Simulation summary

| Crystal | Space group | Case | Functional | Calculated VBM–CBM gap [eV] |
|---|---|---|---|---|
| tetragonal InAlSb$_2$ | P$\bar{4}$m2, no. 115 | (001) plane strained biaxially by -1.6% | DD-RSH-CAM | 1.14 |